formula, symmetry, case, method, remark, result
CH3C(C)C(C)CH2* on Al/Ru-terminated RuAl(110), -, -, RPBE//rev-vdW-DF2, the same calculation in rev-vdW-DF2 missed its lab check, energy of formation from CH4(g) and H2(g) 7.85 eV
zinc-blende SiGe, F-43m, "Mn_Si center, an ordered alloy, charge 0, spin 3/2, about C3v symmetry, nucleus: Mn with 4 Ge at 2.45 to 2.51 Å, part of the defect and with the most spin", PBEsol on HSE06 geometries, "transition-metal guests' couplings missed their lab check; may be spin-contaminated; sensitive to the k-mesh; the orbital term is left out, and may be large", isotropic hyperfine constant a of ⁵⁵Mn -38.0 MHz; axial hyperfine constant b(⁵⁵Mn) (A∥ = A_iso + 2b) 12.4 MHz
(111) CdF2 surface, -, "reaction Cd* + 2 F* + 2 HBr(g) → Cd vacancy + CdBr2(g) + 2 HF(g) at a top Cd atom (originally bonded to 7 F), surface unit cell of 1.50 nm²", ωB97M-V//r2SCAN+rVV10, r2SCAN+rVV10 missed its lab check on which materials etch, overall energy of reaction per atom etched 2.49 eV
reaction Ru(EtCp)(dmpd)* → Ru(EtCp)* + dmpd* on Ru(0001) precovered with 7.5 NH per nm², -, "1.59 nm² cell, dmpd: 2,4-dimethylpentadienyl", harmonic transition-state theory on RPBE//rev-vdW-DF2, "the layer has a lower arrangement that the search missed; DFT didn't follow the whole path; may be too fast, as any rise to the separated fragments isn't counted; the reactant is unbound in this method, so this means little", log10(k_f/s⁻¹) at 200 °C -17.6; log10(k_f/s⁻¹) at 300 °C -12.4; log10(k_f/s⁻¹) at 400 °C -8.7